Calculated properties

[r²SCAN+rVV10] amorphous N50Si40H10 at 2.869 g/cm³ (remark: a learned potential made the glass): harmonic heat capacity (500 K) = 1.01 J/(g K), harmonic heat capacity (600 K) = 1.09 J/(g K)
[r²SCAN] amorphous Co75Si15B10 (remark: a learned potential made the glass; some cells are partly ordered): harmonic heat capacity (100 K) = 0.229 J/(g K), harmonic heat capacity (150 K) = 0.326 J/(g K), harmonic heat capacity (200 K) = 0.383 J/(g K), harmonic heat capacity (250 K) = 0.418 J/(g K), harmonic heat capacity (300 K) = 0.441 J/(g K), harmonic heat capacity (400 K) = 0.466 J/(g K)
[r²SCAN+rVV10] amorphous (SnO₂)₀.₄₀₇(Ga₂O₃)₀.₁₉₈(ZnO)₀.₃₉₅ (remark: a learned potential made the glass): harmonic heat capacity (500 K) = 0.514 J/(g K), harmonic heat capacity (600 K) = 0.530 J/(g K)
[r²SCAN+rVV10] amorphous Si66Ca34 oxynitride with 7% N (remark: a learned potential made the glass): harmonic heat capacity (500 K) = 0.921 J/(g K), harmonic heat capacity (600 K) = 0.973 J/(g K)